{"compound": "MnFeCo3Ni3", "space_group": "P4mm, No. 99", "method": "CHGNet 0.3.0 (machine-learned potential)", "volume per atom [Å³ per atom]": 10.9}